hybrid DFT (HSE06) gives a Zn substitutional in diamond cubic Si in Fd-3m (in its lowest form at each charge) a one third of the trace of the isotropic elastic dipole tensor, Tr(P)/3, in the -2 charge state with the Fermi energy at the valence-band edge (positive if the defect expands the lattice) of 1.4 eV.

DFT (PBEsol) gives a substitutional P impurity at the Al site in B2 AlNi (remark: not checked against measurements) a diagonal component of the isotropic elastic dipole tensor, P11 = P22 = P33 (positive for lattice expansion) of -2.1 eV.

hybrid DFT (HSE06) predicts that an As substitutional in cubic diamond (C) (in its lowest form at each charge) has a one third of the trace of the isotropic elastic dipole tensor, Tr(P)/3, in the +1 charge state with the Fermi energy at the valence-band edge (positive if the defect expands the lattice) of 31.8 eV.

RPBE predicts that a substitutional Mn impurity at the Al site in B2 AlRu (remark: not checked against measurements) has a diagonal component of the isotropic elastic dipole tensor, P11 = P22 = P33 (positive for lattice expansion) of -1.0 eV.

DFT (PBEsol) predicts that a Sn substitutional in fcc Ag (remark: this method missed its lab check) has a diagonal component of the isotropic elastic dipole tensor, P11 = P22 = P33 (positive for lattice expansion) of 4.5 eV.

hybrid DFT (HSE06) predicts that a substitutional Hg impurity at the Mg site in rocksalt MgO (in its lowest form at each charge) (remark: not checked against measurements) has an elastic dipole P at charge 0, with Pij = P δij (positive for expansion of the host) of 12.6 eV.

RPBE gives interstitial F in fcc Ir (in the lowest form on its migration path) (remark: the same calculation in PBEsol missed its lab check) a diagonal component of the isotropic elastic dipole tensor, P11 = P22 = P33 (positive for lattice expansion) of 31.4 eV.

DFT (PBEsol) predicts that As on Si's site in fluorite-type CoSi2 in Fm-3m (remark: not checked against measurements) has a diagonal component of the isotropic elastic dipole tensor, P11 = P22 = P33 (positive for lattice expansion) of 3.3 eV.